Crystal & Space group & Case & Method & Result \\
\hline
Nb3Ta3As2P4 & Cm & -3% biaxial strain in the (001) plane & PBE & longest P bond length in the first coordination shell 2.563 angstrom; strain along the (001) plane normal 2.755 % \\
Al2Zr4SbP & Pm & +1.5% biaxial strain in the (001) plane & PBEsol & longest P bond length in the first coordination shell 2.980 angstrom; strain along the (001) plane normal -1.534 % \\
Cs4PF & Pmn21 & - & PBEsol & longest P bond length in the first coordination shell 3.680 angstrom \\
Al2In4P3Sb3 & Cm & +1.2% uniaxial strain along [100] & r2SCAN & longest P bond length in the first coordination shell 2.611 angstrom; mean lateral strain ε_lat -0.323 % \\